| compound | case | theory | remark | result |
|---|---|---|---|---|
| the gas-phase protolysis NbI5 + HCOOH → Nb(HCOO)I4 + HI | - | r²SCAN-D4//ωB97X-D3(BJ) | the same calculation in ωB97M-V missed its lab check on transition metals' reaction enthalpies | H(products) − H(reactants) at 298 K -17.0 kJ/mol |
| the gas-phase reaction CH3C(CH2)NC(CH3)NC(CH3)CH3 → CH3C(CH3)NC(CH3)NH + CH2CCH2 | - | RPBE//PBE0-D3(BJ) | not checked against measurements | 298 K enthalpy of reaction 97.3 kJ/mol |
| gas-phase reaction NbHF4 → NbF3 + HF | - | r²SCAN-D4//PBE0-D3(BJ) | not checked against measurements; a ground state's spin is unsure | molar enthalpy of reaction, Δ_rH_m, at 298 K 249.6 kJ/mol |
| gas-phase reaction P(OiPr)3 → PH(OiPr)2 + Me2CO | - | CCSD(T)//PBE0-D3(BJ) | not checked against measurements | molar enthalpy of reaction, Δ_rH_m, at 298 K 125.8 kJ/mol |
| gas-phase oxidative addition Ir(C2H4)(acac) + SiH4 → IrH(C2H4)(SiH3)(acac) | acac: acetylacetonate | PW6B95-D3(BJ)//ωB97X-D3(BJ) | the same calculation in ωB97M-V missed its lab check on transition metals' reaction enthalpies | H(products) − H(reactants) at 298 K -226.0 kJ/mol |
| gas-phase oxidative addition Ir(MeCp) + CH4 → IrH(MeCp)(CH3) | - | CCSD(T)//ωB97X-D3(BJ) | the same calculation in ωB97M-V missed its lab check on transition metals' reaction enthalpies; strong spin-orbit coupling is left out | H(products) − H(reactants) at 298 K -233.1 kJ/mol |
| the gas-phase reaction SiH3CH3 → CH4 + SiH2 | - | r²SCAN+rVV10//PBE0-D3(BJ) | not checked against measurements | 298 K enthalpy of reaction 241.2 kJ/mol |
| gas-phase reaction Bi(OtBu)3 → Bi(OH)(OtBu)2 + Me2C=CH2 | - | ωB97M(2)//PBE0-D3(BJ) | not checked against measurements | molar enthalpy of reaction, Δ_rH_m, at 298 K 64.3 kJ/mol |